Nb3B2 (P4/mbm), (110) surface by GGA-PBEsol → vacuum work function 3.69 eV; vs experiment: Nb3B2 (P4/mbm): work function = 3.35 eV (extrapolated to 0 K from linear high-temperature dependence)
Al<sub>2</sub>HfO<sub>5</sub> (Cmcm, #63) by r²SCAN → elongation ratio of the Wulff shape 1.07, Wulff shape flatness 1.16, percentage of total facet area from the dominant form in the equilibrium morphology 65 %, weighted surface energy of the Wulff shape 1.16 J m⁻², ΔE<sub>f</sub> (5 nm particle) -3.283 eV atom⁻¹, Wadell sphericity of the Wulff polyhedron 0.845
Rb<sub>2</sub>Pd<sub>3</sub>S<sub>4</sub> (Fddd, #70) by r²SCAN → net magnetization 0.00 Bohr magnetons per atom
Zr<sub>5</sub>NbC<sub>5</sub> (C2/m, #12) by GGA-PBEsol → net magnetization 0.00 Bohr magnetons per atom
PbGa<sub>2</sub>O<sub>4</sub> (Ama2, #40) by r²SCAN → theoretical smallest direct band-gap energy E<sub>g</sub>,dir 4.00 eV
Fe<sub>5</sub>Co<sub>6</sub>Al(001) (Immm, #71) by RPBE → RPBE ΔE<sub>ads</sub>(*H) -0.52 eV
LaMoGe<sub>3</sub>(0001) (P6<sub>3</sub>/mmc, #194) by r²SCAN → vacuum work function 3.71 eV
Fe3Pd2 (I4/mmm), (001) surface by r²SCAN → E<sub>surf</sub> 1.99 J m⁻²
Ba<sub>3</sub>Pt<sub>2</sub>Zn (Pnma, #62), neutral V<sub>Pt</sub> center by r²SCAN → vacancy-induced change in total magnetic moment 0.00 μ_B
Ti<sub>5</sub>Si<sub>3</sub>C(11-22) (P6<sub>3</sub>/mcm, #193) by GGA-PBEsol → vacuum work function 3.86 eV
La<sub>2</sub>MoO<sub>6</sub> (I4<sub>1</sub>/acd, #142) by r²SCAN+U → net magnetization 0.00 Bohr magnetons per atom
Y<sub>6</sub>TeO<sub>12</sub>(0001) (R-3, #148) by r²SCAN → E<sub>surf</sub> 0.97 J m⁻²
AgCuZnGeTe<sub>4</sub> (I-4, #82) by HSE → theoretical band gap E<sub>g</sub> 0.94 eV
BiAuO2 (C2/c) by r²SCAN → static dielectric constant ε<sub>0</sub> 12.4
MoPt3Si4 (Pnma), (001) surface by GGA-PBEsol → vacuum work function 4.70 eV
Ta<sub>5</sub>GeSi<sub>2</sub>(114) (I4/mcm, #140) by r²SCAN → E<sub>surf</sub> 2.56 J m⁻²